HSE06 ΔSCF gives an Al atom (bonded to 4 O at 1.77 to 1.90 Å and 1 F at 1.96 Å; bonded to the added F; 1.8 Å into the amorphous Al2O3 from the interface at the Ga face (0001) of Al0.25Ga0.75N) at a Ga dangling bond (backed by three N) with added F (charge 0; 0.2 Å into the Al0.25Ga0.75N from the interface at the Ga face (0001) of Al0.25Ga0.75N) in a stack of Al2O3 on (0001)-oriented Al0.25Ga0.75N (remark: atoms' shifts narrowly missed their lab check; one small model of the interface; the glass has partly ordered; the frozen core made Al's shifts 12% off in test molecules; includes this model's interface dipole) an Al 2p core-level shift relative to the mean binding energy inside defect-free Al0.25Ga0.75N of 1.22 eV.

ωB97X-D3(BJ) predicts that the transition state of the gas-phase ligand metathesis of WOF4 with SiH(CH3)3 yielding WH(O)F3 and SiF(CH3)3 (singlet path) has an interatomic distance R(W-F) of the cleaving bond of 2.09 Å, a Mayer bond order of the breaking W–F bond of 0.43, an interatomic distance R(Si-H) of the cleaving bond of 1.75 Å, a Mayer bond order of the breaking Si–H bond of 0.38, a distance between the W and H atoms of the bond being made of 1.81 Å and a Mayer bond order of the forming W-H bond of 0.54.

harmonic transition-state theory on RPBE//rev-vdW-DF2 gives Si2H6_ads + F_ads → SiH3SiH2_ads + HF_ads on mixed Si/Ti-terminated C54-TiSi2(131) (a < b < c) (remark: an adsorbate has partly split) a log10 kb (s⁻¹ per site, unit coverages) at 300 °C of 3.0.

binary-encounter-Bethe (BEB) theory on Hartree-Fock orbitals with an ωB97M-V threshold gives gaseous V(NtBu)F3 (name: (tert-butylimido)trifluorovanadium) (remark: not checked against measurements; its ionization threshold is unsure) a total electron-impact ionization cross section Q_ion(12 eV) of 0.207 Å², a total electron-impact ionization cross section Q_ion(15 eV) of 0.777 Å², a total electron-impact ionization cross section Q_ion(20 eV) of 3.40 Å², a total electron-impact ionization cross section Q_ion(30 eV) of 8.81 Å², a total electron-impact ionization cross section Q_ion(50 eV) of 14.2 Å² and a total electron-impact ionization cross section Q_ion(70 eV) of 16.1 Å².

RPBE ΔSCF on r2SCAN+rVV10 geometries gives a surface Ta atom (bonded to 5 N, and to C of the adsorbate; 0.4 Å below the adsorbate-free surface's top heavy atom; one of 2 alike) beside intact adsorbed W(CO)6 on bare, distorted (100) surface of cubic TaN (coverage 0.65 per nm²) (remark: its lab check passed, but had no case like this; the thin slab distorts; the surface is metastable, as it has a lower form; a lower magnetic state wasn't used; the slab is probably too thin, so it may be 0.4 eV off) a XPS chemical shift of Ta 4f7/2 from the substrate component of -0.50 eV.

HSE06-D3(BJ)//r2SCAN+rVV10 predicts that the reaction LaBr* + Cl* + HBr(g) → LaBr2* + HCl(g) at a top La atom (originally bonded to 8 Cl) on LaCl3(10-10) (1.96 nm² cell) (remark: not checked against measurements) has a ΔE of ligand uptake of -0.14 eV.

r2SCAN meta-GGA predicts that InAlP2 (P-4m2) with C on 3.12% of the In sites (3.4×10²⁰ cm⁻³) (ordered alloy, periodic array of neutral dopants, at the undoped r2SCAN lattice, a competing form, site symmetry -42m) (remark: not checked against measurements) has an energy relative to the preferred form with site symmetry m of 0.21 eV, an avg. NN bond length at the C atom of 2.057 Å, a deviation of the carbon position from the ideal site of 0.00 Å and a M_tot per dopant of 0.18 μ_B.

PBEsol (partly with r2SCAN force constants) + T-matrix and Boltzmann transport predicts that the P_O defect in monoclinic HfO2 (space group #14) (threefold O site, charge +1, P relaxed off the site, like an interstitial beside a vacancy, no free-carrier scattering, 1e20 defects/cm³, averaged over directions) (remark: the same calculation in r2SCAN missed its lab check on dopants that give free carriers; the host's anharmonic force constants fit less well than usual) has a κ_lat at 300 K with the defects modeled as pure mass disorder of 13.0 W/m·K.